{"formula": "SiO₂ on Si₀.₇₅Ge₀.₂₅(001) coherently strained to Si", "case": "Si dangling bond (backed by two Si and one Ge, a centre of the Pb family) near the interface, 0.9 Å into the Si0.75Ge0.25 from interface 1, total charge +1, reaction: Si-H → bare Si + H in a nearby bond", "xc": "r2SCAN + transition-state theory with a kT/h prefactor", "remark": "one path at one site in one model; more than one step, with one saddle converged; the products have a lower arrangement; the same calculation in HSE06 missed its lab check", "log10 of the ZPE-corrected reverse rate constant in s⁻¹ at 125 °C": 5.8, "log10 of the ZPE-corrected reverse rate constant in s⁻¹ at 400 °C": 8.9}
{"formula": "Si_3≡Si• defect near the interface of the HfO₂/SiO₂/Si(001) stack", "case": "0.4 Å into the Si from interface 1, the upper (001) face of Si against SiO2, total charge +1, reaction: Si-H → bare Si + H in a nearby bond", "xc": "HISS + transition-state theory with a kT/h prefactor", "remark": "one path at one site in one model; the products have a lower arrangement; the same calculation in HSE06 missed its lab check", "log10 of the ZPE-corrected reverse rate constant in s⁻¹ at 125 °C": 3.8, "log10 of the ZPE-corrected reverse rate constant in s⁻¹ at 400 °C": 7.7}
{"formula": "an O vacancy near the interface of Al2O3 on Ga-terminated GaAs(001)", "case": "0.1 Å into the amorphous Al2O3 from interface 1, the upper cation-terminated (001) face of GaAs against Al2O3, total charge +1, reaction: H in the O vacancy → the vacancy + H on a nearby anion", "xc": "HISS + transition-state theory with a kT/h prefactor", "remark": "one path at one site in one model; the products have a lower arrangement; not checked against measurements", "log10 of the ZPE-corrected reverse rate constant in s⁻¹ at 125 °C": 7.9, "log10 of the ZPE-corrected reverse rate constant in s⁻¹ at 400 °C": 10.2}
{"formula": "trivalent silicon defect bonded to three carbon atoms near the interface of SiO₂ on the polar faces of 4H-SiC", "case": "0.8 Å into the 4H-SiC from interface 1, the Si face, (0001), of 4H-SiC against SiO2, total charge 0, reaction: Si• + NH3 → Si-NH2 + H", "xc": "r2SCAN+rVV10 + transition-state theory with a kT/h prefactor", "remark": "one path at one site in one model; an end point may not be fully relaxed; more than one step, with one saddle converged; not checked against measurements", "log10 of the ZPE-corrected reverse rate constant in s⁻¹ at 125 °C": 7.8, "log10 of the ZPE-corrected reverse rate constant in s⁻¹ at 400 °C": 10.1}
{"formula": "a regular Si-O bond near the interface of HfO2/SiO2 on Si0.75Ge0.25(001) strained to Si", "case": "0.5 Å into the amorphous SiO2 from interface 1, the upper (001) face of Si0.75Ge0.25 against SiO2, total charge 0, reaction: Si-O + H2O → Si-OH + H-O", "xc": "r2SCAN+rVV10 + transition-state theory with a kT/h prefactor", "remark": "one path at one site in one model; the end differs between HSE06 and r2SCAN; not checked against measurements", "log10 of the ZPE-corrected reverse rate constant in s⁻¹ at 125 °C": 5.9, "log10 of the ZPE-corrected reverse rate constant in s⁻¹ at 400 °C": 9.0}
{"formula": "near-interface Si dangling bond (back bonds: 2 N, 1 O) in Si₂N₂O on Si(001)", "case": "3.4 Å into the amorphous Si2N2O from interface 2, total charge 0, reaction: Si-H + HF → Si-F + H2", "xc": "HISS + transition-state theory with a kT/h prefactor", "remark": "one path at one site in one model; not checked against measurements", "log10 of the ZPE-corrected reverse rate constant in s⁻¹ at 125 °C": -18.9, "log10 of the ZPE-corrected reverse rate constant in s⁻¹ at 400 °C": -5.6}
{"formula": "unsaturated bond on a Ge atom bonded to three O atoms, close to the interface of GeO₂ on Ge(001)", "case": "3.7 Å into the amorphous GeO2 from interface 2, total charge 0, reaction: Ge-H + H′2 → Ge-H′ + HH′", "xc": "RPBE + transition-state theory with a kT/h prefactor", "remark": "one path at one site in one model; the products have a lower arrangement; not checked against measurements", "log10 of the ZPE-corrected reverse rate constant in s⁻¹ at 125 °C": -21.8, "log10 of the ZPE-corrected reverse rate constant in s⁻¹ at 400 °C": -7.4}
{"formula": "silicon dangling bond back-bonded to three silicon atoms near the interface of SiO₂ with Si(001) (model #3)", "case": "0.8 Å into the Si from interface 2, total charge +1, reaction: Si-H + H on an anion → bare Si + H2", "xc": "HSE06 + transition-state theory with a kT/h prefactor", "remark": "one path at one site in one model; the H2 is bound to the site; this method missed its lab check", "log10 of the ZPE-corrected reverse rate constant in s⁻¹ at 125 °C": 9.8, "log10 of the ZPE-corrected reverse rate constant in s⁻¹ at 400 °C": 11.3}